crystal  symmetry  method  bulk modulus [GPa]
CaCu2Al9  I41/amd  DFT-r2SCAN  85
Co₅Al₆  Immm, #71  DFT-r2SCAN  152